Simulation summary

- zavaritskite (bismuth oxyfluoride): r2SCAN meta-GGA density ρ 9.31 g cm⁻³, formation energy ΔEcp relative to the most competing phases -23 meV per atom, crystal binding energy relative to isolated atoms 3.94 eV per atom [experiment: density 9.1 g/cm³ (E0_1 type)]
- Tl3Lu2CuCd3Zn3Mn2S13 (Cm): r2SCAN meta-GGA enthalpy of formation -1.1 eV per atom